According to a collision-limit estimate on ωB97M-V//PBE0-D3(BJ), the gas-phase reaction WCl2(NMe2)4 → WCl2(NMe2)3 + NMe2 (remark: not checked against measurements) has a common logarithm of an upper bound on the high-pressure-limit rate constant in s⁻¹ at 200 °C of 1.8, a common logarithm of an upper bound on the high-pressure-limit rate constant in s⁻¹ at 300 °C of 4.9 and a common logarithm of an upper bound on the high-pressure-limit rate constant in s⁻¹ at 400 °C of 7.1.